First-principles data

formula & symmetry & method & result \\
\hline
AlHg$_2$CsS$_4$ & I222 & r²SCAN+rVV10 & electron density of states mass 0.34 m_e; effective density of conduction states at 300 K 4.9e+18 per cm³; distance to the next conduction band 2.27 eV; hole mass 2.9 m_e; hole density of states mass 3.1 m_e; effective density of valence states at 300 K 1.4e+20 per cm³ \\
PdBa$_2$PH & P2$_1$/m & r²SCAN+rVV10 & electron density of states mass 1.1 m_e; effective density of conduction states at 300 K 2.8e+19 per cm³; distance to the next conduction band 0.26 eV; hole mass 0.41 m_e; hole density of states mass 0.80 m_e; effective density of valence states at 300 K 1.8e+19 per cm³ \\
PtAgAsS$_2$ & Cmc2$_1$ & r2SCAN meta-GGA & electron density of states mass 1.0 m_e; effective density of conduction states at 300 K 2.7e+19 per cm³; distance to the next conduction band 0.16 eV; hole mass 0.55 m_e; hole density of states mass 0.64 m_e; effective density of valence states at 300 K 1.3e+19 per cm³ \\
MnFr$_3$Cl$_5$ & I4/mcm & r²SCAN+U+rVV10 & electron density of states mass 0.23 m_e; effective density of conduction states at 300 K 2.7e+18 per cm³; distance to the next conduction band of its spin 1.69 eV; distance to the conduction bottom of the other spin 0.29 eV; hole mass 3.5 m_e; hole density of states mass 4.2 m_e \\